CaPtSi (space group I4<sub>1</sub>md, tetragonal) by DFT (r2SCAN) => magnetization M 0.00 μB/atom